First-principles data

formula & space group & case & functional & remark & result \\
\hline
Sn$_3$S$_4$ & No. 12 & Li$_{\mathrm{i}}$ & a hydrogen-like model (on r²SCAN+rVV10's band mass) & a hydrogen-like estimate & E$_C$ − E$_D$ 0.00 eV; depth of the defect's deepest level from the nearer band edge 0.00 eV \\
MgCN$_2$ & No. 166 & - & DFT-r2SCAN & - & volumetric mass density 2.46 g/cm^3; decomposition energy ΔE$_d$ (compound minus competing phases) -317 meV per atom; cohesive energy of the solid 5.48 eV atom⁻¹ \\
Pd$_5$B & No. 12 & - & DFT-r2SCAN & - & K$_0$ 173 GPa \\
OsGaO$_4$ & No. 109 & - & DFT-r2SCAN & - & E$_{form}$ -1.50 eV atom⁻¹ \\